First-principles data

Compound, Symmetry, Case, Functional, Adsorption energy of N in the RPA [eV]
CsCl-type NdZn (110) surface, -, sites: 1, "RPA, on RPBE's structures", -1.62
V3GeC (130) surface, Cmcm, sites: 1, "RPA, on RPBE's structures", -1.04